Computed values

MoTe2, atomically thin sheet, biaxial in-plane strain ε = +3.6% / Stillinger-Weber (force field) / lowest zone-centre optic mode frequency (negative when imaginary): 117.2 cm-1
zinc-blende Si0.5Ge0.5, under biaxial strain of +3.6% in the (110) plane / GFN1-xTB (tight binding) / lowest zone-centre optic mode frequency (negative when imaginary): 281.0 cm-1
NiFeSb (F-43m) / AM05 (remark: not the ground state) / lowest zone-centre optic mode frequency (negative when imaginary): 169.7 cm-1
PbSnSi14 (P-42m), in the unit cell of SnGeSi14 / GFN1-xTB (tight binding) / lowest zone-centre optic mode frequency (negative when imaginary): 45.23 cm-1
La2Ge (P63/mmc) / SevenNet-0 (machine-learned potential) / lowest zone-centre optic mode frequency (negative when imaginary): -25.77 cm-1
TaNiAl2 (I4/mmm) / SevenNet-l3i5 (machine-learned potential) / lowest zone-centre optic mode frequency (negative when imaginary): -87.46 cm-1
ordered SrZr0.5Ti0.5O3 (Amm2), relaxed from orthorhombic Amm2 / rigid-ion Morse (force field) (remark: doubtful) / lowest zone-centre optic mode frequency (negative when imaginary): 93.20 cm-1
Ag2SeBr6 (Fm-3m) / PET-MAD-S 1.6 (machine-learned potential) / lowest zone-centre optic mode frequency (negative when imaginary): -85.20 cm-1